Calculated properties

ωB97M-V//ωB97X-D3(BJ) gives the gas-phase dissociation As(NEtMe)2(OH)⁺ → As(NEtMe)2⁺ + OH (remark: not checked against measurements) a reaction energy for dissociation at 0 K of 2.05 eV.